Calculations on Ru(acac)3* → Ru(acac)2* + acac* on Zn-precovered Ru(0001) (15.7 Zn/nm²) (1.59 nm² cell, acac: acetylacetonate) with RPBE//rev-vdW-DF2 (remark: DFT didn't follow the whole path; the reactant is unbound in this method, so this means little) yield a forward barrier E_a,fwd, referenced to the adsorbed reactant of 2.62 eV. With r2SCAN+rVV10//rev-vdW-DF2, we obtain for Ir(CH₂CHCH₂)₃* → Ir(CH₂CHCH₂)₂(CH₂CHCH)* + H* on Ir(111) precovered with 5.6 NH/nm² (1.61 nm² cell) (remark: the same calculation in rev-vdW-DF2 missed its lab check on clean surfaces' barriers; the layer has a lower arrangement that the search missed; the search may have missed a lower arrangement of the layer) a forward barrier E_a,fwd, referenced to the adsorbed reactant of 0.68 eV and an apparent activation energy relative to the gas-phase reactant of -0.27 eV. Calculations on the reaction Rh(acac)(cod)* → Rh(cod)* + acac* on Rh(111) precovered with 11.4 Al per nm² (1.57 nm² cell, acac: acetylacetonate, cod: 1,5-cyclooctadiene) with rev-vdW-DF2 (remark: this method missed its lab check on clean surfaces' barriers; a bond is so stretched that an adsorbate may be little more than its pieces; the layer has a lower arrangement that the search missed; the search may have missed a lower arrangement of the layer) yield a forward barrier E_a,fwd, referenced to the adsorbed reactant of 0.08 eV.